First-principles data

Formula & Space group & System & Theory & Remark & Net moment [μB/atom] \\
\hline
MnRh2Ga & Fm-3m & (110) surface, 4.2 Å film & r2SCAN & doubtful & 1.16 \\
Mn8N & Fm-3m & (111) surface, 12.4 Å film & PBEsol & doubtful & 0.27 \\
CeCrS3 & Pnma & (010) surface, 7.4 Å film & rVV10 & - & 0.79 \\
Mn1 Ru1 Ta2 & P4/mmm & (110) slab, 6.5 Å thin film & r2SCAN & - & 0.10 \\
TbAg2Si2 & I4/mmm & (100) surface, 4.1 Å film & mBEEF & - & 1.17 \\
Ba1 Mn1 P2 Se8 & P$\bar{3}$ & - & EV93 & - & 0.25 \\
Co2 Ni4 Pt1 & Imm2 & - & WC & - & 0.91 \\
Al1 Co5 Nb1 Pt1 & Amm2 & - & r2SCAN & - & 0.75 \\
manganese aluminum & - & (100)-oriented film, thickness ≈ 8 Å, indices referred to the ordered cell, In substituted for the outermost Al & LDA & - & 1.04 \\
Co3 Fe5 Pd2 & P4/mmm & (101) slab, 8.1 Å thin film & PBEsol & - & 2.03 \\
Cr1 Mn2 Ni1 & Fm$\bar{3}$m & (110) slab, 6.0 Å thin film & r2SCAN & - & 3.25 \\
Pd1 Sn1 U1 & P6$_{3}$/mmc & - & r2SCAN & - & 1.01 \\
Er1 Ge1 Ti1 & - & (001)-oriented film, thickness ~8 Å, Gd replacing the outermost Er atoms & LDA+U & - & 2.34 \\
Br6 Mg2 V1 & C2/m & free-standing 2D crystal, 2 layers thick & LDA & - & 0.33 \\
Fe3Ir & R-3m & (0001) surface, 4.3 Å film & HSE06 & - & 2.64 \\
Pd3 V2 & Cmcm & (001) slab, 6.5 Å thin film & r2SCAN & - & 0.93 \\
Mn1 Sb2 Sr1 & P4/nmm & (101) slab, 12.2 Å thin film & LDA & not the ground state & 0.65 \\
Ba1 Ni1 O5 Yb2 & Immm & (100) slab, 5.5 Å thin film & LDA & - & 0.21 \\
TiAu & - & (100) film, about 14 Å thick, with Ag for the outermost Au & vdW-DF & - & 0.43 \\
La3MnFeSb3O14 & R-3m & - & PBEsol & - & 0.41 \\
Ba3 Hf1 Mn1 O9 Ti1 & P3m1 & - & PBEsol+SOC & - & 0.20 \\
Fe2 Mo1 Pt3 & P4/mmm & (110) slab, 7.6 Å thin film & PBEsol & - & 1.09 \\
Fe1 Ni2 Rh8 Ru1 & Cm & - & r2SCAN & - & 0.68 \\
NbMoAl6 & C2/m & (010) surface, 7.7 Å film & PBEsol & - & 0.00 \\